Simulation summary

- monoclinic Ba2SbAs in Cm: PET-OMat-S (machine-learned potential) energy of mixing from BaSb and BaAs in the C2/m structure 22.18 meV/atom